Computed values

a-InGaZnO4 (low density, 5.24 g/cc), Ga atom (bonded to 4 O; 3.97 Å from the defect) at an O vacancy holding two H (charge +2; as one H on metal and a hydroxyl; the missing O was bonded to 2 In and 2 Zn; nearest metals In at 2.0 Å, In at 2.2 Å, Zn at 2.2 Å, Zn at 2.3 Å and Ga at 3.4 Å); r2SCAN (remark: not checked against measurements; a learned potential made the glass; without the cell's charged background, about 0.2 eV higher per unit of positive charge; with the core hole its sign may differ); initial-state Ga 1s binding-energy shift (relative to its element's mean in the defect-free film): 0.08 eV; initial-state Ga 1s binding-energy shift (relative to the same atom without the defect): 0.02 eV